Formula & Space group & System & Functional & Result \\
\hline
P2S7 & P-1 & chlorine substitutional on sulfur (site 3 of 7), 1 out of 28 & LDA & computed gap between the highest occupied and lowest unoccupied levels 0.521 eV \\
La2MnAu3Ge4 & P-4m2 & neutral germanium-on-gold antisite defect (4-fold site), supercell size: 30 atoms & r2SCAN & average displacement of first-nearest-neighbor atoms away from the defect site 0.003 angstrom; displacement d_max of the most displaced host atom 0.045 angstrom \\